tetragonal HfSiO in #129, N dopant on an O site (N(O)), substitution level 1/8 by PBEsol => substitution energy 1.51 eV
trigonal Ge₇Si₅ in #156, P dopant on a Si site (P(Si)) (site 4 of 5), substitution level 1/15 by HSE03 (remark: doubtful: the step to a band edge, which was taken from another method's bands, may not hold here) => calculated HOMO-LUMO energy gap ΔE_HL 0.000 eV
orthorhombic Si₂CN₄ in #41 by PBEsol => calculated smallest direct gap 4.313 eV
trigonal Si₂CGe in #156, neutral Si-on-C antisite (Si(C)), biaxial ε_∥ = +2%, (0001) plane in the ordered lattice's basis, cell size 36 atoms, μ_i at pure-element values by PET-MAD-S 1.6 (machine-learned potential) => formation enthalpy -1.21 eV
trigonal ordered K₀.₇₅Na₀.₂₅Au₂ in #156 by PET-MAD-S 1.6 (machine-learned potential) => polycrystalline shear modulus in the Voigt-Reuss-Hill approximation 22.48 GPa, VRH Young's modulus 60.23 GPa, highest phonon frequency at q = 0 for the cell used in the calculation 165.9 cm^-1, energy of mixing ΔE_mix (reference states: KAu₂ and NaAu₂, both in space group P63/mmc) 8.551 meV/atom, isotropic Poisson ratio (VRH) 0.340, longitudinal wave speed c_L in a polycrystal 2.948 km/s
monoclinic HfO2 in P21/c, (001) surface, 7.9 Å film by PBE (remark: doubtful: the cells may differ in a second way, such as a distortion that only some of them made, so their differences needn't come from the stated change) => ionisation energy 7.16 eV
monoclinic HfSnSe₄ in #12, free-standing 2D crystal, 1 layer thick by PBE+D3(BJ) => cleavage energy 0.38 J/m²
rhombohedral GeSb₂Se₂Te₂ in #160, As dopant on a Se site (As(Se)) (3-fold site), x_As = 5.56% by r2SCAN+rVV10 => cell parameter a 4.109 Å, cell parameter along the c axis 40.74 Å, average distance from the dopant site to its 3 nearest neighbors 2.742 Å, volumetric strain based on volume per atom -0.338 %